Calculated properties

| crystal | space group | case | theory | remark | result | observed |
|---|---|---|---|---|---|---|
| (10-11)-oriented hexagonal Hf2Ni3Si surface | P63/mmc | ISPIN = 1 | r²SCAN | - | E_surf 2.35 J/m^2 | - |
| monoclinic HfTa5C5 | C2/m | - | r²SCAN | - | density 14.22 g/cm^3; formation energy with respect to competing phases 32 meV/atom; cohesive energy 8.42 eV per atom; N(E_F) 0.28 per eV per atom | - |
| rhombohedral CaSnF6 | R-3 | - | HSE | - | computed min. direct gap 8.15 eV | - |
| Na2Se2O7 | P-1 | - | r2SCAN+rVV10 | - | bulk modulus K 35 GPa | - |
| triclinic InGa8Al7As8P8 | P1 | - | r2SCANh | - | net spin moment 0.00 Bohr magnetons per atom | - |
| tetragonal Hf3Si | P42/n | - | r²SCAN | - | bulk modulus K 133 GPa | - |
| Th3InC2 | P63/mmc | (10-10) surface | r²SCAN | - | work function Φ 2.95 eV | - |
| Be35NiSe36 | P1 | - | r²SCAN | - | maximum local moment m_max 1.39 μB; J_s 0.00 T; FM stabilisation energy against the most favourable competing order -4 meV per magnetic atom | - |
| triclinic PdGa7Rh8F48 | P-1 | - | r2SCAN0 | the magnetic order is undecided | net spin moment 0.02 Bohr magnetons per atom | - |
| cubic OsCu63 | Fm-3m | - | r²SCAN | - | formation energy 0.02 eV per atom | - |
| monoclinic Ca23CrZr4O32 | P2/m | - | r2SCAN0 | - | density 3.60 g/cm^3; formation energy with respect to competing phases 34 meV/atom | - |
| hexagonal indium monotelluride | P63/mmc | - | r²SCAN | - | density 5.35 g/cm^3; formation energy with respect to competing phases -53 meV/atom; cohesive energy 2.81 eV per atom | InTe (tetragonal, I4/mcm): density 6.29 g/cm³ |